{"formula": "a-InGaZnO (In:Ga:Zn = 1:4:1)", "case": "O atom (bonded to 3 Ga at 1.84 to 2.02 Å), pristine, quenched model 3", "xc": "HSE06 on r²SCAN geometries", "remark": "such values missed their lab check; a learned potential made the glass", "quadrupole coupling C_Q of ¹⁷O [MHz]": 6.42}
{"formula": "amorphous In-Ga-O with In:Ga = 1:5", "case": "Ga atom (bonded to 5 O; to 6 O without the defect; 2.77 Å from the defect) at an O vacancy holding two H (charge +2; as one H on metal and a hydroxyl; the missing O was bonded to 3 Ga; nearest metals Ga at 1.9 Å, Ga at 1.9 Å, Ga at 3.1 Å, Ga at 3.8 Å and Ga at 3.9 Å)", "xc": "HSE06 on r²SCAN geometries", "remark": "such values missed their lab check; a learned potential made the glass", "quadrupole coupling C_Q of ⁷¹Ga [MHz]": -16.0}
{"formula": "OH-terminated α-cristobalite SiO2(101) with 4.9 single Si-OH groups per nm²", "case": "band of the O-H stretch of OH bonded to Hf and Si (one mode per cell) at the reacting site before the step O-HfCl(OH)2* + H2O → O-Hf(OH)3* + HCl (earlier: HfCl4 binds at O-H and loses Cl as HCl, then H2O replaces the grafted group's Cl with OH, releasing HCl (twice)), 1.6 nm² surface cell", "xc": "r²SCAN+rVV10", "remark": "such values missed their lab check in r2SCAN+rVV10", "harmonic wavenumber [cm-1]": 3685, "anharmonic wavenumber (Morse estimate) [cm-1]": 3494, "harmonic wavenumber with D in place of H [cm-1]": 2682}
{"formula": "O vacancy close to the Si(001)/HfO2 interface", "case": "6.5 Å inside the amorphous HfO2 layer from interface 1, the top (001) Si face", "xc": "r²SCAN", "remark": "one site in one model; shallow levels aren't counted; a lower structure may be missing", "stable charge with the Fermi level at the VBM of Si [e]": 2, "stable charge with the Fermi level at the CBM of Si [e]": 1}
{"formula": "tetragonal HfSiO4", "sg": "I41/amd, No. 141", "case": "P-Y pair (P_Si–Y_Hf), lowest-energy structure taken separately for each charge", "xc": "DD-r²SCAN", "remark": "not checked against measurements", "lowest principal value of the elastic dipole (positive if it expands the crystal) (charge 0) [eV]": 6.0, "middle principal value of the elastic dipole (positive if it expands the crystal) (charge 0) [eV]": 11.4, "highest principal value of the elastic dipole (positive if it expands the crystal) (charge 0) [eV]": 11.5}
{"formula": "diamond-cubic Ge", "sg": "Fd-3m, No. 227", "case": "As-B pair (As_Ge–B_Ge), at the measured lattice, charge 0, C3v symmetry, local vibrational mode: the highest of 2, 2-fold degenerate", "xc": "GGA-PBEsol", "harmonic wavenumber (64-site cell, one k-point) [cm-1]": 546}
{"formula": "gas-phase abstraction reaction of GeCl4 with GeH3 to give GeCl3 and GeH3Cl", "xc": "PW6B95-D3(BJ)//ωB97X-D3(BJ)", "reaction enthalpy at 298 K [kJ/mol]": -36.3}
{"formula": "adsorbate-free Co(0001)", "case": "surface Co atom (bonded to 9 Co, and to O and C of the adsorbate; 0.1 Å above the adsorbate-free surface's top heavy atom) beside the adsorbed product of the step OMe* → O* + CH3* (earlier: OMe is adsorbed alone), surface coverage 1.19 nm⁻²", "xc": "RPBE ΔSCF on r²SCAN+rVV10 geometries", "remark": "its calibration, in a metal, may not carry over; the product may have lower forms; about the mean of a spin-split line", "core-level Co 2p3/2 binding energy (from the Fermi level, calibrated to one measured line) [eV]": 778.25}
{"formula": "wurtzite GaN", "case": "As-Be pair (As_N–Be_Ga), charge 0, spin 1/2, about Cs symmetry, nucleus: Ga with 3 N at 1.92 to 1.93 Å and 1 As at 2.30 Å, 2.3 Å from the atom with the most spin", "xc": "HSE06", "remark": "the isotropic part lacks core polarization", "principal ⁶⁹Ga hyperfine value (smallest in size) [MHz]": -27.9, "principal ⁶⁹Ga hyperfine value (middle in size) [MHz]": -43.2, "principal ⁶⁹Ga hyperfine value (largest in size) [MHz]": -43.5}
{"formula": "monoclinic HfO2", "case": "As at the Hf position, 1 × 10²⁰ defects per cm³ in the +1 charge state, phonon-carrier scattering not included, axes chosen so that a < b < c", "xc": "HSE06 (partly with r²SCAN force constants) + T-matrix and Boltzmann transport", "remark": "the same calculation in r2SCAN missed its lab check on dopants that give free carriers; the defect's scattering is probably a little low; the host's anharmonic force constants fit less well than usual", "lattice thermal conductivity at 300 K (along a) [W/(m K)]": 11.4, "lattice thermal conductivity at 300 K (along b) [W/(m K)]": 11.9, "lattice thermal conductivity at 300 K (perpendicular to a and b) [W/(m K)]": 9.78}
{"formula": "bare Mo(110)", "case": "band of the Mo-C stretch of C bonded to three Mo and O (one mode per cell) at the reacting site after the step Ru(dmbd)(CO)3 → Ru(dmbd)(CO)2* + CO* (dmbd = 2,3-dimethylbutadiene), 1.1 nm² cell", "xc": "GGA-PBEsol", "remark": "such values missed their lab check in r2SCAN+rVV10; the product may have lower forms", "harmonic wavenumber [cm-1]": 416}
{"formula": "elementary step Rh(CH2CHCH2)3* + O* → Rh(CH2CHCH2)2* + CH2CH(CH2)O* on Rh(100)", "xc": "RPBE//rev-vdW-DF2", "remark": "this method puts whole depositions too far uphill; a bond is so stretched that an adsorbate may be little more than its pieces", "reaction energy (each species adsorbed separately) [eV]": -0.23}
{"formula": "monoclinic ZrO2(-111) hydroxylated to 4.5 bridged OH groups/nm²", "case": "Br atom (bonded to Hf; one of 2 alike) of intact adsorbed HfBr4, surface coverage 0.75 nm⁻²", "xc": "HSE06 ΔSCF on r²SCAN+rVV10 geometries", "remark": "not checked against measurements; a bond of the surface opens", "core-level Br 3d5/2 binding-energy shift (relative to Br bonded to Hf in gaseous HfBr4) [eV]": -3.02}
{"formula": "bare Pt(111)", "case": "surface Pt atom (bonded to 9 Pt, and to C of the adsorbate; 0.1 Å above the adsorbate-free surface's top heavy atom) beside intact adsorbed hexafluoroacetylacetone (enol), coverage 0.94 per nm²", "xc": "RPBE ΔSCF on r²SCAN+rVV10 geometries", "remark": "its lab check passed, but had no case like this", "core-level Pt 4f7/2 binding energy (from the Fermi level, calibrated to one measured line) [eV]": 71.36, "core-level Pt 4f7/2 binding-energy shift (relative to the substrate's own line) [eV]": 0.30}
{"formula": "bare, unpassivated (110) NiAl", "case": "Cl atom (bonded to Ta, and to Al of the surface; one of 4 alike) of intact adsorbed TaCl5, surface coverage 1.08 nm⁻²", "xc": "r²SCAN ΔSCF on r²SCAN+rVV10 geometries", "remark": "not checked against measurements", "core-level Cl 2p3/2 binding-energy shift (relative to Cl bonded to Ta in gaseous TaCl5, a mean over 5 such atoms, after adding the adsorbate-free surface's work function) [eV]": -2.21, "initial-state part of the Cl 2p3/2 shift (relative to Cl bonded to Ta in gaseous TaCl5, a mean over 5 such atoms, after adding the adsorbate-free surface's work function) [eV]": 0.10, "final-state (screening) part of the Cl 2p3/2 shift (relative to Cl bonded to Ta in gaseous TaCl5, a mean over 5 such atoms, after adding the adsorbate-free surface's work function) [eV]": -2.31}
{"formula": "amorphous GeS2 network", "case": "reaction S-S + NH3 → S-NH2 + H-S of one molecule with one S-S bond, at one 2.06 Å bond picked as typical, with the attacked S bonded to 1 S and 1 Ge, and the leaving S to 1 S and 1 Ge at an angle of 94° to the bond, at the transition state", "xc": "r²SCAN+rVV10", "remark": "a learned potential made the glass; the highest of 2 saddles", "imaginary wavenumber with the rest of the glass held still [cm-1]": 142, "distance from the attacked S to the leaving S [Å]": 3.20, "distance from the attacked S to the molecule's N [Å]": 1.80, "distance from the molecule's N to the transferred H [Å]": 1.03, "distance from the leaving S to the transferred H [Å]": 4.46}